First-principles data

Crystal	Space group	Case	Theory	Remark	Substitutional energy [eV]
ordered In₀.₅Al₀.₅N	R3m, rhombohedral	substitutional selenium impurity at the nitrogen site (next to 1 Al and 3 In), 1 in 14	r2SCAN	doubtful	3.14